First-principles data

According to PBEsol+D3(BJ), PbCsCl2Br (P4/mmm) ((100)-plane biaxial strain: -2.4%) has an E_strained − E_unstrained of 10.03 meV atom⁻¹ and a mean in-plane stress σ_∥ (positive = tensile) of -1.915 GPa.

At the DFT (r2SCAN) level, TlZn3PAs2 (P-6m2) (+1% (0001) biaxial strain, out-of-plane dimension fixed) shows a mean density of states in a window of roughly ±0.2 eV centred on E_F of 0.499 states/eV per atom, an E_strained − E_unstrained of 1.822 meV atom⁻¹ and a mean in-plane stress σ_∥ (positive = tensile) of 1.308 GPa.